BaCrSe₃ (#221) by PET-OMat-S (machine-learned potential) (remark: not the ground state) -> formation energy from the elements -0.91 eV/atom
Hf₂NbS₃Te₃ (#156) by r2SCAN+D3(BJ) -> formation energy from the elements -1.19 eV/atom
InGa₂BSb₄ (#115) by PET-OMat-S (machine-learned potential) -> formation energy from the elements 0.12 eV/atom
SnGe₂Si₂ (#44) by SevenNet-0 (machine-learned potential) -> formation energy from the elements 0.06 eV/atom
MnSn₂TaO₈ (#71) by DFT-HSE06 (remark: doubtful: it includes the strain energy of another functional's geometry) -> formation energy from the elements -2.05 eV/atom
Sr₂IrH₅ (#107) by MACE-MPA-0 (machine-learned potential) -> formation energy from the elements -0.64 eV/atom
C15 ZrNi₂ by RPA@r2SCAN -> formation energy from the elements -0.41 eV/atom
Sr₃In₄O₉ (#155) by DFT-r2SCAN -> formation energy from the elements -2.27 eV/atom
Mo₂S₂SeTe (#11) by BEEF-vdW (remark: doubtful: it includes the strain energy of another functional's geometry) -> formation energy from the elements -0.59 eV/atom
Ge₂Si (#194) by SevenNet-0 (machine-learned potential) -> formation energy from the elements 0.38 eV/atom
CdSr₂O₃ (#15) by DFT-HSE06 -> formation energy from the elements -2.18 eV/atom
Zr₂Co₂Sn (#127) by BEEF-vdW -> formation energy from the elements -0.41 eV/atom
C6H6N2O4S (Cc) by SevenNet-0+D3(BJ) (machine-learned potential) -> formation energy from the elements -0.33 eV/atom
NaLiSnTeO₆ (#146) by DFT-r2SCAN -> formation energy from the elements -1.75 eV/atom
Sr2Ni2As2N (C2/m) by SevenNet-l3i5 (machine-learned potential) -> formation energy from the elements -0.70 eV/atom
NpCuTe₂ (#14) by DFT-PBEsol -> formation energy from the elements -0.29 eV/atom
La8Sb2Te4SeS (C2/m) by BEEF-vdW -> formation energy from the elements -1.63 eV/atom
TiMo₃S₆Te₂ (#156) by HSE06+D3(BJ) (remark: doubtful: it includes the strain energy of another functional's geometry) -> formation energy from the elements -0.90 eV/atom
PtAsS (#198) by DFT-r2SCAN -> formation energy from the elements -0.47 eV/atom
Cu₄Ge₂Se₃S₃ (#6) by DFT-HSE06 (remark: doubtful: it includes the strain energy of another functional's geometry) -> formation energy from the elements -0.12 eV/atom
SnGe₂S₃ (#11) by MACE-MPA-0 (machine-learned potential) (remark: doubtful: it includes the strain energy of another functional's geometry) -> formation energy from the elements -0.28 eV/atom
Tl₄Se₅Te (#87) by DFT-PBEsol -> formation energy from the elements -0.22 eV/atom
C6Br6 (P21/c) by PET-MAD-S 1.6+D3(BJ) (machine-learned potential) -> formation energy from the elements 0.05 eV/atom
LiMnSb (#129) by DFT (LDA) (remark: not the ground state; doubtful: it includes the strain energy of another functional's geometry) -> formation energy from the elements 0.09 eV/atom
Zr₂SnSiO₈ (#44) by SevenNet-0+D3(BJ) (machine-learned potential) -> formation energy from the elements -2.71 eV/atom
Sb₂Al₅P₄As₃ (#160) by DFT-r2SCAN -> formation energy from the elements -0.31 eV/atom
ScS₄ (#124) by MACE-MPA-0 (machine-learned potential) -> formation energy from the elements -0.73 eV/atom
HfFePb₂O₆ (#225) by DFT (LDA) (remark: doubtful: it includes the strain energy of another functional's geometry) -> formation energy from the elements -2.27 eV/atom
ReFe (#12) by RPA@r2SCAN (remark: doubtful: it includes the strain energy of another functional's geometry) -> formation energy from the elements 0.11 eV/atom
Zn₃S₂Te (#186) by GAM (remark: doubtful: it includes the strain energy of another functional's geometry) -> formation energy from the elements -0.46 eV/atom
YCuP₂Se₆ (#163) by r2SCAN+D3(BJ) -> formation energy from the elements -0.64 eV/atom
CdGeIn₂O₅ (#156) by rev-vdW-DF2 -> formation energy from the elements -1.30 eV/atom